Computed values

Q: What does DFT-r2SCAN give for Nb3Ru (Pm-3n) (+0.5% uniaxial strain along [111])?
A: The DOS near E_F (about ±0.2 eV) is 0.668 states/eV per atom, the total energy per atom referenced to zero strain is 0.213 meV/atom and the uniaxial stress (+ tensile, − compressive) is 0.801 GPa.

Task: estimate the r2SCAN+rVV10 result for the V-Mn-Co-Pb compound V2Mn3CoPb2 (R3m) (remark: doubtful: the average over energy may be far from the value at the Fermi level itself, and can even change the other way).
Answer: DOS near E_F (about ±0.2 eV) 0.506 states/eV per atom